Calculated properties

BaTeO3 [P2_1/m], chlorine-for-oxygen substitution (Cl_O), Wyckoff site 2e at 0.85, 0.25, 0.89, growth conditions giving the lowest defect formation energy by r2SCAN with HSE06 band edges (remark: further charges may be stable) → formation energy with Fermi level at valence band top (charge +1) -1.08 eV